Computed values

r²SCAN run on amorphous InGaZnO4, In atom (bonded to 6 O; 3.44 Å from the defect) at interstitial H (charge +1; as a hydroxyl; nearest metals Zn at 2.5 Å, Ga at 2.5 Å, In at 2.6 Å, In at 3.4 Å and In at 3.4 Å) (remark: such values missed their lab check, which had only other elements; a learned potential made the glass) finished: ¹¹⁵In NMR quadrupolar coupling parameter C_Q = 304 MHz, η (EFG) = 0.19